Te adatom on free-standing monolayer 2H-MoS2 by HSE (remark: such sites, shapes and spins missed their lab check) → total magnetic moment (spin only) in charge state +1 1 μ_B, nearest-neighbor Te–S distance in charge state +1 2.38 Å, out-of-plane height of Te above the monolayer's outer atomic plane in the +1 charge state 2.33 Å, Q_B(Te) at q = +1 0.48 e, total magnetic moment (spin only) in charge state 0 0.0 μ_B, nearest-neighbor Te–S distance in charge state 0 2.33 Å
aqueous Si(OH)F2-F + OH⁻ reaction (Si-F bond broken), 3 added explicit waters, c(etchant) = 1 mol/L, along the associative path by ωB97M-V/SMD//B3LYP-D4 (remark: this method missed its lab check) → electronic energy ΔE of the prereaction complex referenced to the free reactants -118.0 kJ/mol, relative electronic energy of TS1 (Si–O formation and 2 H transfers, separated reactants taken as zero) -67.3 kJ/mol, ΔE_elec of the intermediate (adduct) vs. separated reactants -157.0 kJ/mol, relative electronic energy of TS2 (Si-F scission, separated reactants as zero) -116.5 kJ/mol, E_elec(PC) rel. to isolated reactants -131.9 kJ/mol
H-covered Ge(111) with one adatom bound to each topmost Ge, etch step (*Ge)2GeF2 + HF(g) → (*Ge)GeF3 + *GeH (HF breaking the Ge-Ge back bond; once the site has reacted with 1 HF), supercell cross-section 1.25 nm² by transition-state theory on rev-vdW-DF2//r2SCAN+rVV10 (remark: r2SCAN+rVV10 missed its lab check on barriers) → log10 reaction rate (s⁻¹ per free site, from gas, 1 Torr, 25 °C) -15.7, log10 reaction rate (s⁻¹ per free site, from gas, 1 Torr, 250 °C) -7.8, log10 reaction rate (s⁻¹ per free site, from gas, 1 Torr, 600 °C) -3.4, log₁₀ of the surface reaction rate constant k (s⁻¹) from the adsorbed state at 25 °C -12.0, log₁₀ of the surface reaction rate constant k (s⁻¹) from the adsorbed state at 250 °C -1.6, log₁₀ of the surface reaction rate constant k (s⁻¹) from the adsorbed state at 600 °C 3.9
gas-phase dissociative ionization e⁻ + GaEt → Ga + C2H5⁺ + 2 e⁻ by r2SCAN-D4//ωB97X-D3(BJ) (remark: not checked against measurements) → reaction threshold energy from thermochemistry at 0 K 10.49 eV
gaseous Pd(allyl)2, name: bis(allyl)palladium by ωB97M-V//ωB97X-D3(BJ) (remark: the ion is at best metastable) → C 2p weight in the excess-electron MO of the relaxed anion 72 %, Pd 4d weight in the excess-electron MO of the relaxed anion 23 %, weight of the relaxed anion's excess-electron orbital outside the span of the occupied free-atom shells 4 %, r.m.s. radius of the attached electron's orbital in the geometry-optimised anion 2.5 Å
amorphous In-Ga-Zn oxide (In:Ga:Zn = 10:1:1), In atom (bonded to 5 O; to 6 O without the defect; 2.52 Å from the defect) at interstitial H (charge -1; as H on metal; nearest metals In at 2.0 Å, In at 2.0 Å, In at 2.5 Å, In at 3.0 Å and Zn at 3.1 Å) by LAK on r2SCAN geometries (remark: such values missed their lab check, which had only other elements; a learned potential made the glass; usually not the lowest form at this charge) → ¹¹⁵In quadrupole coupling C_Q (eQV_zz/h) 264 MHz
free-standing (001) slab of polar orthorhombic (Pca21) ZrO2 with 3 cation layers, c-axis polarization, 27 Å² cell, 2 H2O added to each surface, 1 H⁺ relocated from the positively poled to the negatively poled surface by r2SCAN+rVV10 (remark: not checked against measurements) → normalised mid-film polar displacement δ/δ_bulk along the bulk displacement direction 106 %, magnitude of the in-plane cation–anion polar displacement at the film center 0.038 Å, relative cation–anion displacement at the centre of the film (positive for cations shifted towards the positive surface) 0.307 Å
anatase titanium(IV) oxide (space group I4_1/amd), Pt(i) defect by r2SCAN with HSE06 band edges (remark: a lower state may be missing; the carriers may be the host's own; a charge may not be stable; a further charge may be stable) → highest stable charge q 5 e
hydroxylated MgO(111), with 13.1 bridging OH per nm², band of the O-H stretch of weakly hydrogen-bonded OH bonded to three Mg (3 modes per cell) at the reacting site after the step O-H* + SiMe3(NMe2) → O-SiMe3* + HNMe2, supercell cross-section 0.9 nm² by r2SCAN+rVV10 (remark: not checked against measurements; the product may have lower forms) → surface-normal component of the infrared intensity per cell 80 km/mol
Na_Ti in a-Ti42Si8N50, avg. over sites by RPBE on r2SCAN geometries (remark: not checked against measurements; a learned potential made the glass; other atoms move most in some hops; some hops don't start from their lowest state; sites were chosen for an easy hop of the host's atom) → migration barrier into a neighboring Ti vacancy 0.22 eV
bare Co(0001) slab, reaction [C2H5O]* + HfCl4 → Cl* + [C2H5O]HfCl3 at a full inhibitor layer of ethanol (bound by EtOH → C2H5O* + ½ H2; 5.4 per nm²), less one molecule per cell,, simulation cell cross-section 1.47 nm² by r2SCAN+rVV10 (remark: the reference layer relaxed to a lower form) → r‡(Hf–O) for the reacting atoms 3.27 Å, r‡(Hf–Cl) for the reacting atoms 2.57 Å, r‡(Cl–Co) for the reacting atoms 2.43 Å, r‡(O–Co) for the reacting atoms 2.08 Å
4H-carborundum, nearest-neighbor B(Si)–V(Si) pair, hh configuration (hexagonal Si site + hexagonal Si site), total magnetic moment 3 μB for q = -2 and 2 μB for q = -3, metastable configuration for q = -3 by DD-r2SCAN + one-dimensional multiphonon theory with HSE06 coupling (remark: the spin is unsure; the pair isn't bound at some charges; from an extrapolated curve; such values missed their lab check badly, and real capture can be far faster) → electron capture cross-section σ_n at room temperature via direct multiphonon emission, defect charge q = -2 before capture 9.2e-20 cm²
freestanding single-vacancy graphene (one C removed) with one He atom on it by transition-state theory on HSE06-D3(BJ) on r2SCAN+rVV10 geometries (remark: not checked against measurements; assumes that the spin changes freely; rough, by a factor of ten or more; no tunnelling) → log10 of the number of permeation-barrier crossings per pore per second from feed gas at 1 bar and 25 °C -53.1, log10 of the number of permeation-barrier crossings per pore per second from feed gas at 1 bar and 400 °C -19.9
amorphous indium gallium zinc oxide with an atomic ratio of In:Ga:Zn = 1:3:6, Zn atom (bonded to 4 O; 3.43 Å from the defect) at an O vacancy holding two H (charge +2; as one H on metal and a hydroxyl; the missing O was bonded to 1 Ga and 3 Zn; nearest metals Ga at 1.7 Å, Zn at 2.0 Å, Zn at 2.1 Å, Zn at 2.4 Å and Ga at 3.3 Å) by HSE06 on r2SCAN geometries (remark: such values missed their lab check; a learned potential made the glass; includes a lasting rearrangement of the glass) → nuclear quadrupole coupling constant C_Q of ⁶⁷Zn 18.8 MHz
interstitial O2 molecule in a-InZnO with In:Zn = 1:1, at a site beside a void where it rests at charge -1 as a superoxide ion, with O bonded to Zn at 1.99 Å, Zn at 2.09 Å, and O bonded to Zn at 2.32 Å, In at 2.41 Å by HSE06 (relaxed in HSE06) (remark: a learned potential made the glass; not checked against measurements, and a related check on crystals missed; one site in one model; includes a lasting rearrangement of the glass) → double acceptor level (2-/-) below E_c 0.84 eV
acid dissociation [Hf(OH)2(H2O)6]²⁺ ⇌ [Hf(OH)3(H2O)4]⁺ + H2O + H⁺ in water by r2SCAN-D4/SMD//B3LYP-D4 with 12 explicit outer waters (remark: the same calculation in ωB97M-V/SMD missed its lab check; the method's mean absolute error on like measurements is 2.6 log units) → −log K_a at 25 °C 0.4
HCl on a tetragonal MoSi2(110) surface terminated by both Mo and Si atoms by rev-vdW-DF2 (remark: some starts fell apart, so it may be short-lived) → ΔE_ZPE upon adsorption 0.04 eV, Bader charge on the adsorbate (net) -0.01 e, adsorbate-induced work function change, one adsorbate per 1.25 nm² -0.29 eV, highest-frequency harmonic mode of the adsorbate 2626 cm^-1
h-BN-like Al0.67Sc0.33N with 16.7% La substitution on the cation sublattice, layers constrained to be planar, pinned to the wurtzite polymorph's (0001) surface mesh, biaxial in-plane strain of +3%, cation disorder from a single Al24Sc16La8N48 SQS by r2SCAN+rVV10 → effective coordination number of aluminum 3.7, average bond length l_av of Al 1.931 Å, effective coordination number of scandium 4.5, average bond length l_av of Sc 2.124 Å, effective coordination number of lanthanum 4.5, average bond length l_av of La 2.374 Å
bare AlN(10-10), band of the umbrella of CH3 bonded to Al and Si (mixed with the umbrella of CH3 bonded to Si; one mode per cell) at the reacting site after the step SiMe3(NMe2) → SiMe3* + NMe2*, supercell cross-section 0.9 nm² by rev-vdW-DF2 (remark: not checked against measurements; the product may have lower forms) → surface-normal component of the infrared intensity per cell 17 km/mol
underdense amorphous InGaZnO4 of density 4.75 g/cm³, nearest metal to an H on metal at an O vacancy holding one H (charge +1) by LAK ΔSCF on r2SCAN geometries (remark: not checked against measurements; a learned potential made the glass; without the cell's charged background, about 0.2 eV higher per unit of positive charge; some sites include a lasting rearrangement of the glass) → average Ga 2p chemical shift at 12 gallium sites from the mean gallium binding energy in the defect-free film 0.38 eV, minimum Ga 2p core-level shift (CLS) across 12 Ga sites, referenced to the mean Ga binding energy in the defect-free film -0.09 eV, XPS binding-energy shift of Ga 2p from the gallium average in the defect-free film (highest value among 12 sites where the probed atom is Ga) 0.94 eV, average In 3d chemical shift at 7 indium sites from the mean indium binding energy in the defect-free film 0.25 eV, minimum In 3d core-level shift (CLS) across 7 In sites, referenced to the mean In binding energy in the defect-free film -0.07 eV, XPS binding-energy shift of In 3d from the indium average in the defect-free film (highest value among 7 sites where the probed atom is In) 0.51 eV
single Ru atom on bicrystalline freestanding monolayer h-BN, 21.8° tilt boundary, 5-7 ring structure with B-B bonds by rev-vdW-DF2 on r2SCAN+rVV10 geometries (remark: not checked against measurements; assumes that the spin changes freely) → permeation barrier through the sheet from the upper side, relative to the adsorption site where the atom lands 2.16 eV, penetration barrier from below, relative to the landing site 1.71 eV
amorphous indium gallium zinc oxide with an atomic ratio of In:Ga:Zn = 2:1:1, O atom (bonded to 2 In, 1 Ga and 1 Zn; 3.42 Å from the defect) at an O vacancy (charge 0; the missing O was bonded to 2 In, 1 Ga and 1 Zn; nearest metals Zn at 1.4 Å, In at 2.3 Å, In at 2.4 Å, Ga at 2.4 Å and Zn at 3.5 Å) by r²SCAN (remark: not checked against measurements; a learned potential made the glass; it may ionize in a larger cell; with the core hole its sign may differ) → O 1s binding energy shift in the initial-state approximation, relative to the O mean in the pristine film 0.13 eV, O 1s binding energy shift in the initial-state approximation, relative to the same atom without the defect 0.26 eV
α-Al2O3 (space group R-3c), interstitial Au, charge +1, atom: Al with 6 O at 1.80 to 1.94 Å and 2 Al at 2.31 to 2.32 Å, part of the defect by r²SCAN → QTAIM atomic charge of Al in the ground state 2.48 e, defect-induced change in the Bader charge on aluminum -0.03 e
H-terminated Si0.5Ge0.5(001)-(2×1), pseudomorphically strained to Si (−2.0%), reaction Ge2H6(g) + H* → GeH3* + GeH4(g) (exchange with a surface group; the molecule's Ge atom gives one of its own H atoms to the leaving group, and takes the surface's) at a surface Si atom, periodic surface cell, 2.36 nm² by ωB97M-V//r2SCAN+rVV10 (remark: not checked against measurements; one random arrangement of the alloy) → E_ads of the unreacted molecule (negative = bound) -0.50 eV, energy of reaction between isolated reactants and isolated products -0.16 eV, energy of reaction from isolated reactants to adsorbed products, before any product desorbs -0.37 eV, ΔE_des of the gaseous product 0.21 eV